DFT results

Within r²SCAN, Ba3Fe2O5 (Immm) is found to have a cell volume per atom of 17 Å3/atom.

Fe7Cr6 (R-3m) (+2% biaxial strain in the (0001) plane) was studied in r²SCAN, where its cell volume per atom equals 13 Å3/atom.